## TbMn6Sn4Ge2 (P6/mmm)
r²SCAN results
remark: 4f moments left out
net spin moment: 0.00 μ_B/atom

## rhombohedral Ga₄CdSb₄Se (R3m)
r²SCAN+rVV10 results
mean atomic volume: 28.4 Å³ per atom

## GdMoB4 (Pbam)
r²SCAN results
remark: the magnetic order is undecided
net spin moment: 0.00 μ_B/atom

## orthorhombic FeMnP
r²SCAN, from the optical spectrum results
ħω_p (Drude): 1.58 eV

## monoclinic Ir₂Y₅O₁₂ (C2/m)
r²SCAN results
net spin moment: 0.00 μ_B/atom

## AgCu2TaSe4 (P-42m)
r²SCAN+rVV10 results
K0: 34 GPa

## AuCrO4 (P-1), temperature: 300
Boltzmann equation in PET-OMat, on a structure that the potential relaxed and DFT didn't results
mean frequency-normalised phonon linewidth at 300 K from MLIP-based Boltzmann transport: 2.60 %
wave-like tunneling fraction of κL at 300 K from the Boltzmann transport equation with a machine learning potential: 3.39 %
fraction of the scattering of heat-carrying phonons arising from four-phonon (4ph) processes at 300 K in a Boltzmann transport calculation with a machine learning interatomic potential (MLIP): 7.6 %
phonon mean free path at 50% cumulative lattice thermal conductivity at 300 K (BTE, machine-learning potential): 53.0 nm

## GaAsO4 (Cmmm)
r²SCANh results
net spin moment: 0.00 μ_B/atom